Ru replacing Al at the coincidence-site interface joining the (110) face of NiAl to the N-terminated (000-1) face of wurtzite AlN, one solute atom per 0.93 nm², with AlN strained 3.7% and -2.7% to fit a 8:11 surface-cell match at 12.4° rotation by DFT-r2SCAN (remark: not checked against measurements; an idealized interface, with no sites tried inside the AlN; the conductor would break within itself first) → fracture-surface segregation energy of a substitutional solute relative to bulk NiAl, solute on the NiAl side (negative if bound) -0.65 eV